First-principles data

| Formula | Symmetry | System | lab value | Method | Remark | Result |
|---|---|---|---|---|---|---|
| tetragonal Sr4ZnCdGe4O2S12 | P-4, no. 81 | - | - | hybrid DFT (HSE06) | doubtful | harmonic mean of the directional hole effective masses 1.649 m_0 |
| triclinic C22H24S2 | P-1, no. 2 | at 1.5 GPa | - | rVV10 | doubtful | harmonic mean of the directional hole effective masses 2.127 m_0 |
| rhombohedral CdCN2 | R-3m, no. 166 | -0.8% biaxial strain in the (0001) plane | - | vdW-DF-cx | doubtful | harmonic mean of the directional hole effective masses 0.835 m_0 |
| trigonal SrMnSeO6 | P312, no. 149 | - | - | DFT (PBEsol) | - | harmonic mean of the directional hole effective masses 3.273 m_0; G_VRH 55.57 GPa; polycrystalline Young's modulus (Hill) 143.7 GPa; C11 250.6 GPa; C12 108.9 GPa; C13 61.41 GPa |
| orthorhombic Mg2TlSbN4 | Pmn2_1, no. 31 | - | - | DFT (r2SCAN) | - | harmonic mean of the directional hole effective masses 0.433 m_0 |
| tetragonal K2SF2Cl4 | I4/mmm, no. 139 | - | - | DFT (r2SCAN) | - | harmonic mean of the directional hole effective masses 1.562 m_0 |
| rhombohedral Mg2Zn3S2Te3 | R3m, no. 160 | -1% uniaxial strain along [1-100] | - | DFT (r2SCAN) | - | harmonic mean of the directional hole effective masses 0.330 m_0; elastic strain energy 0.547 meV per atom; uniaxial stress (tension positive) -0.625 GPa |
| monoclinic InGaAl6Sb8 (indium gallium aluminum antimonide) | Cm, no. 8 | - | - | DFT (r2SCAN) | - | harmonic mean of the directional hole effective masses 0.196 m_0 |
| trigonal Na2ReF6 (sodium rhenium fluoride) | P-3m1, no. 164 | - | - | OFR2 | - | harmonic mean of the directional hole effective masses 4.518 m_0; largest single-site spin moment (m_max) 2.492 μ_B |
| Se | R-3 | at 1.5 GPa | Se (trigonal, P3121) at ambient pressure: hole mass = 1.4 m_e (density-of-states) | EV93 | doubtful | harmonic mean of the directional hole effective masses 1.765 m_0 |
| tetragonal InBiV2O8 (indium bismuth vanadium oxide) | I-4, no. 82 | - | - | mBJ | - | harmonic mean of the directional hole effective masses 3.089 m_0 |
| tetragonal AgGaTe2 (silver gallium telluride) | I-42d, no. 122 | - | - | DFT (PBEsol) | doubtful: the gap is so narrow that the bands may be inverted | harmonic mean of the directional hole effective masses 0.076 m_0 |
| Pb4S3Te | C2/m | +0.75% uniaxial strain along [100] | - | DFT (r2SCAN) | doubtful | harmonic mean of the directional hole effective masses 0.158 m_0 |
| monoclinic HfCl4 (hafnium chloride) | P2/c, no. 13 | -1% biaxial strain in the (001) plane | - | DFT (LDA) | doubtful | harmonic mean of the directional hole effective masses 1.651 m_0 |
| monoclinic ZnBe2S3 (zinc beryllium sulfide) | Cc, no. 9 | - | - | optB86b-vdW | - | harmonic mean of the directional hole effective masses 0.477 m_0; median energy of optical transitions 6.886 eV |
| monoclinic C16H11BrO | P2_1/c, no. 14 | at 1.5 GPa | - | r2SCAN+D3(BJ) | - | harmonic mean of the directional hole effective masses 3.150 m_0 |
| orthorhombic Mg3ZnO4 (magnesium zinc oxide) | Cmmm, no. 65 | on the lattice of Mg3MnO4 | - | hybrid DFT (HSE06) | doubtful | harmonic mean of the directional hole effective masses 4.102 m_0 |
| BaLa2O4 | Fd-3m | - | - | DFT (r2SCAN) | - | harmonic mean of the directional hole effective masses 1.340 m_0 |
| monoclinic Si3TeO8 | C2, no. 5 | - | - | DFT (r2SCAN) | doubtful | harmonic mean of the directional hole effective masses 2.655 m_0 |
| ecandrewsite (ZnTiO3) | - | +3% biaxial strain in the (0001) plane | - | mBJ | - | harmonic mean of the directional hole effective masses 2.132 m_0 |
| monoclinic S2As2O9 | P2_1/c, no. 14 | - | - | DFT (LDA) | - | harmonic mean of the directional hole effective masses 2.520 m_0 |
| rhombohedral CaTe (calcium telluride) | R-3m, no. 166 | - | - | mTASK | - | harmonic mean of the directional hole effective masses 0.896 m_0 |
| triclinic C18H8B2N4O4 | P-1, no. 2 | at 3 GPa | - | EV93 | doubtful | harmonic mean of the directional hole effective masses 0.934 m_0 |
| tetragonal Li5CoSeO2 | P4/mmm, no. 123 | - | - | DFT (PBEsol) | doubtful | harmonic mean of the directional hole effective masses 3.163 m_0 |